Sr4AuZn3 (Pmm2), -2% equibiaxial strain in (001)
functional: HSE06
calculated energy band gap: 0.00 eV

ZnGa2S2TeSe (P1)
functional: LAK
median photon energy hν for optical transitions: 5.899 eV

PtNi (R-3m)
functional: r2SCAN
density: 15.73 g/cm^3
mean nearest-neighbour distance: 2.631 Å
cell length a: 2.701 Å
unit-cell edge length c: 12.72 Å
average of the 12 shortest interatomic distances from the Ni site: 2.666 Å

Ti2VAu (P4_2/mmc)
functional: RPA@r2SCAN
enthalpy of formation: -0.24 eV per atom

NbAu2 (P6/mmm), -4.5% (11-20) biaxial strain, out-of-plane dimension fixed
functional: rev-vdW-DF2
density of states within about 0.2 eV of the Fermi energy: 0.302 states/eV per atom
strain-induced change in total energy: 119.0 meV/atom
⟨σ∥⟩ (tension positive): -27.92 GPa

Sc3Sb2Te (C2/m), ordered variant in C2/m
functional: PBEsol
remark: doubtful: it relaxed to a cell whose proportions differ from the given one's by over 8%
enthalpy of formation: -1.07 eV per atom

RbK4LiAs2 (R-3m)
functional: LAK
calculated energy band gap: 1.01 eV

Fe7Pt9 (I4/mmm)
functional: PBEsol
remark: not the ground state
density of states within about 0.4 eV of the Fermi energy: 1.429 states/eV per atom
spin polarisation in the vicinity of the Fermi level: -13.77 %
max. atomic spin moment ms: 2.863 μB

Na3InCl6 (R3), external pressure of 3 GPa
functional: HSE06
calculated minimum direct band gap: 5.369 eV

Pb2TaO4 (I4/mmm)
functional: MACE-MPA-0 (machine-learned potential)
lowest Γ-point phonon frequency excluding acoustic modes (imaginary reported as negative): -77.86 cm⁻¹

C8H7ClO2Ru (P-1), +1% biaxial strain in the (001) plane
functional: r2SCAN+D3(BJ)
calculated energy band gap: 2.94 eV

Fe3AlB4 (Pmmm)
functional: OFR2
remark: doubtful: it includes the strain energy of another functional's geometry
enthalpy of formation: -0.26 eV per atom